At the MS-PBEl level, CaPbBi2As2O12 (space group C2) (remark: doubtful: it includes the strain energy of another functional's geometry) shows a mixing energy relative to CaBiAsO6 and PbBiAsO6 in the P312 structure of 4.215 meV/atom.